Calculated properties

[r²SCAN] Au7ZnAl2 (space group I4/mmm): (ρλ)_max (worst transport axis) = 12.4 ×10⁻¹⁶ Ω m²
[r²SCAN] Sr2PdAuAl4 (space group Amm2): (ρλ)_max (worst transport axis) = 20.6 ×10⁻¹⁶ Ω m²
[r²SCAN] Ca2Cu15Ga2 (space group R-3m): (ρλ)_max (worst transport axis) = 12.6 ×10⁻¹⁶ Ω m²
[r²SCAN] SrLaIn6 (space group Pmm2): (ρλ)_max (worst transport axis) = 40.8 ×10⁻¹⁶ Ω m²
[r²SCAN] Hf2OsH2 (space group I4/mmm): (ρλ)_max (worst transport axis) = 38.1 ×10⁻¹⁶ Ω m²
[r²SCAN] NiPd4Pt2 (space group Cmmm): (ρλ)_max (worst transport axis) = 13.6 ×10⁻¹⁶ Ω m², degree of spin polarization of the current = 4 %
[r²SCAN] Zr3Co8Au (space group P3m1): (ρλ)_max (worst transport axis) = 17.5 ×10⁻¹⁶ Ω m², degree of spin polarization of the current = 31 %
[r²SCAN] Ca2MnIr3Ge4 (space group P-4m2): (ρλ)_max (worst transport axis) = 50.2 ×10⁻¹⁶ Ω m²
[r²SCAN] La3Pt4Al2 (space group C2/m): (ρλ)_max (worst transport axis) = 23.6 ×10⁻¹⁶ Ω m²
[r²SCAN] HfTi2Nb3 (space group P-1): (ρλ)_max (worst transport axis) = 14.1 ×10⁻¹⁶ Ω m²
[r2SCAN+rVV10] Y6RuTe2 (space group P-62m): (ρλ)_max (worst transport axis) = 40.7 ×10⁻¹⁶ Ω m²
[r²SCAN] Ag2AlS3 (space group Imm2): (ρλ)_max (worst transport axis) = 72.4 ×10⁻¹⁶ Ω m²
[r²SCAN] Zr2Ti4Zn3C3 (space group C2/c): (ρλ)_max (worst transport axis) = 47.6 ×10⁻¹⁶ Ω m²
[r²SCAN] Y3TiNi8 (space group R3m): (ρλ)_max (worst transport axis) = 26.0 ×10⁻¹⁶ Ω m²
[r²SCAN] ErFe4B (space group P6/mmm): (ρλ)_max (worst transport axis) = 23.6 ×10⁻¹⁶ Ω m², degree of spin polarization of the current = 56 %
[r²SCAN] BaPt2SnSb (space group P21/m): (ρλ)_max (worst transport axis) = 27.3 ×10⁻¹⁶ Ω m²
[r²SCAN] FeCoGa2 (space group I4/mmm): (ρλ)_max (worst transport axis) = 27.7 ×10⁻¹⁶ Ω m²
[r²SCAN] Ni3Pd2Cu (space group C2/m): (ρλ)_max (worst transport axis) = 11.4 ×10⁻¹⁶ Ω m², degree of spin polarization of the current = 48 %
[r²SCAN] CsAu5Ga9 (space group P63/mmc): (ρλ)_max (worst transport axis) = 23.6 ×10⁻¹⁶ Ω m²
[r²SCAN] Mg2Au8Sb (space group C2/m): (ρλ)_max (worst transport axis) = 15.8 ×10⁻¹⁶ Ω m²
[r²SCAN] Cr2B (space group C2/m): (ρλ)_max (worst transport axis) = 14.3 ×10⁻¹⁶ Ω m²
[r2SCAN+rVV10] Ti2NbSe6 (space group C2/m): (ρλ)_max (worst transport axis) = 206 ×10⁻¹⁶ Ω m²
[r²SCAN] LaAu9Ga3 (space group C2/m): (ρλ)_max (worst transport axis) = 19.1 ×10⁻¹⁶ Ω m²
[r²SCAN] CaAg3In3 (space group Pmmn): (ρλ)_max (worst transport axis) = 25.9 ×10⁻¹⁶ Ω m²
[r²SCAN] In3Ga4Sn (space group Pmmn): (ρλ)_max (worst transport axis) = 16.8 ×10⁻¹⁶ Ω m²
[r²SCAN] NbVS2 (space group Pnma): (ρλ)_max (worst transport axis) = 324 ×10⁻¹⁶ Ω m²
[r²SCAN] La2Ga3Si (space group Fmmm): (ρλ)_max (worst transport axis) = 29.5 ×10⁻¹⁶ Ω m²
[r²SCAN] Ti3FeAl3Si2 (space group P-62m): (ρλ)_max (worst transport axis) = 56.9 ×10⁻¹⁶ Ω m²
[r²SCAN] Pd8In2P (space group Immm): (ρλ)_max (worst transport axis) = 19.7 ×10⁻¹⁶ Ω m²
[r²SCAN] ScPt5 (space group Cmmm): (ρλ)_max (worst transport axis) = 12.8 ×10⁻¹⁶ Ω m²
[r2SCAN+rVV10] Au2AsTe (space group Cm): (ρλ)_max (worst transport axis) = 78.9 ×10⁻¹⁶ Ω m²
[r²SCAN] Ba2Pt6SnB (space group R-3m): (ρλ)_max (worst transport axis) = 56.2 ×10⁻¹⁶ Ω m²